Computed values

Q: What does PET-OMAD-S (machine-learned potential) give for monoclinic As₃B₂Ga₂Sb (space group Cm)?
A: The enthalpy of formation is 0.06 eV atom⁻¹.

Task: estimate the r²SCAN result for Cs2Rb4OTe2 (space group C2/m) (remark: doubtful: two programs disagree under PBEsol).
Answer: mean shortest distance from Cs to any other atom 2.786 Å

Task: estimate the SG4 result for tetragonal ordered ZnS₀.₅Se₀.₅ (space group I4̄2d).
Answer: ⟨ε∞⟩ 6.691, polarization-averaged long-wavelength refractive index 2.587 and extraordinary minus ordinary refractive index 0.005

Q: What does LDA give for cubic OScZr₃ (space group Pm3̄m)?
A: The Poisson's ratio from the Hill-averaged bulk and shear moduli is 0.288, the polycrystalline longitudinal sound velocity is 5.918 km s⁻¹, the transverse elastic wave velocity in the polycrystal is 3.231 km s⁻¹ and the Debye temperature derived from elastic moduli is 412.8 K.

Q: What does PET-OMat-S (machine-learned potential) give for tetragonal MgSi₂W₂ (space group P4/mbm) (remark: without LO-TO splitting)?
A: The maximum zone-center phonon frequency (no LO-TO splitting) is 505 1/cm.

Task: estimate the TM result for Na2TiCrSe4 (space group P2/m).
Answer: enthalpy of formation -1.04 eV atom⁻¹

Task: estimate the PET-OMat-S (machine-learned potential) result for orthorhombic Mg₂S₃TeZn₂ (space group Amm2) (under 4 GPa pressure).
Answer: mean atomic volume 22.5 Å³/atom

Q: What does LDA give for tetragonal Nb₂Si (space group I4/mcm)?
A: The electronic DOS in a window of about ±0.2 eV centered on the Fermi energy is 0.697 states/eV per atom.